First-principles data

r2SCAN meta-GGA gives an O atom (bonded to 2 In and 1 Ga; to 3 In and 1 Ga without the defect; 3.72 Å from the defect) at interstitial H (charge +1; as a hydroxyl; nearest metals In at 2.3 Å, Ga at 2.6 Å, In at 2.6 Å, In at 2.7 Å and Ga at 2.9 Å) in amorphous In-Ga-Zn-O (In:Ga:Zn = 2:2:1) (remark: not checked against measurements; a learned potential made the glass; without the cell's charged background, about 0.2 eV higher per unit of positive charge; with the core hole its sign may differ) an initial-state chemical shift of the O 1s binding energy from its mean in the defect-free film of -0.64 eV and an initial-state O 1s core-level shift (CLS) from the same atom's binding energy in the pristine structure of -0.65 eV.

r2SCAN meta-GGA gives an In atom (bonded to 5 O; 2.48 Å from the defect) at an O vacancy holding one H (charge -1; as H on metal; the missing O was bonded to 2 In and 1 Ga; nearest metals Ga at 1.8 Å, In at 2.2 Å, In at 2.5 Å, Ga at 3.2 Å and In at 3.5 Å) in InGaZnO$_4$ in a low-density amorphous state at 5.24 g/cm³ (remark: such values missed their lab check, which had only other elements; a learned potential made the glass; metals trap two of the electrons, and in HSE06 such forms are almost never as stable as charge +1; includes a lasting rearrangement of the glass) a ¹¹⁵In NQCC (C_Q) of 311 MHz and an EFG asymmetry parameter η of 0.41.

PBEsol on HSE06 geometries predicts that F on N's site next to a vacancy of Ga in wurtzite GaN (P63mc) (charge +1, spin 1, about Cs symmetry, nucleus: N with 3 Ga at 1.87 to 1.88 Å, 3.41 Å from the atom with the most spin) (remark: the ground state is unsure) has a ¹⁴N isotropic hyperfine coupling constant of 12.8 MHz, a nitrogen-14 anisotropic hyperfine parameter (A∥ − a)/2 of 6.52 MHz, a ¹⁴N nuclear quadrupole coupling constant of 0.41 MHz and an integrated spin magnetization in the atom's Voronoi volume of 0.294 electrons.

transition-state theory on rev-vdW-DF2//r2SCAN+rVV10 gives the reaction O-Ti(NMe2)3* + H2O → O-Ti(NMe2)2(OH)* + HNMe2 (co-reactant's ligand exchange; following O-H* + Ti(NMe2)4 → O-Ti(NMe2)3* + HNMe2; the grafted Ti is bonded to one O of the surface) on hydroxylated anatase TiO$_2$(001) surface with a terminal OH density of 4.7 nm⁻² (1.28 nm² cell) (remark: r2SCAN+rVV10 missed its lab check on barriers; a barrierless path may exist; a higher saddle may lie on the way; a lower path may exist) a log₁₀ of the rate of crossing the barrier from the gas, per free site, in s⁻¹, at p = 1 Torr and T = 100 °C of -0.2, a log₁₀ of the rate of crossing the barrier from the gas, per free site, in s⁻¹, at p = 1 Torr and T = 200 °C of 0.3, a log₁₀ of the rate of crossing the barrier from the gas, per free site, in s⁻¹, at p = 1 Torr and T = 300 °C of 0.6, a log₁₀ of the rate of crossing the barrier from the gas, per free site, in s⁻¹, at p = 1 Torr and T = 400 °C of 0.9, a log10[k(100 °C)/s⁻¹], starting from the adsorbed state of 2.7 and a log10[k(200 °C)/s⁻¹], starting from the adsorbed state of 4.8.

ωB97M-V//r2SCAN+rVV10 gives AlMe2Cl adsorbed on fluorinated β-Ga2O3(010), with 2.9 terminal F and 8.7 bridging F per nm² (coverage 0.73 per nm², intact) (remark: not checked against measurements; the surface is metastable, as it has a lower form; at best metastable, as a reacted form is lower in r2SCAN+rVV10) an E$_{ads}$ (vs. ½ [AlMe2Cl]2) of -1.65 eV.

r2SCAN meta-GGA predicts that interstitial C at the Σ3 (111)[1-10] symmetric tilt grain boundary in bcc W (one C atom per 0.17 nm² of boundary, pulled along its normal at 0 K with the lateral lattice held, 30-site bicrystal 4.5 Å across at its narrowest with boundaries 14 Å apart) (remark: a rearranged structure's, as it gave way in part first, so it may depend much on the loading steps) has a mean lateral stress (at the highest normal stress, tension positive) of 27.4 GPa and a shear stress on the boundary plane (at the highest normal stress) of 0.0 GPa.

rev-vdW-DF2//r2SCAN+rVV10 gives the reaction Hf(MeCp)2Me(OMe) → C14H19HfO* + H* (by C-H scission; Hf(MeCp)2Me(OMe) = methoxo(methyl)bis(methylcyclopentadienyl)hafnium) at a full inhibitor layer of ethanol (bound by EtOH → C2H5O* + ½ H2; 5.7 per nm²), less one molecule per cell, on bare Ru(0001) slab (1.57 nm² cell) (remark: not checked against measurements; the inhibitors move aside, over an unknown barrier) a ΔE, separated reactants → adsorbed products of -0.05 eV.

DFT (PBEsol) gives wurtzite AlN with Zn on 16.7% of the cation sites and Zr on 16.7% of the cation sites ((0001) film at +1% biaxial strain, one quasi-random Al32Zn8Zr8N48 cell) (remark: not checked against measurements) an a-axis length of 3.257 angstrom and a lattice constant c of 5.003 angstrom.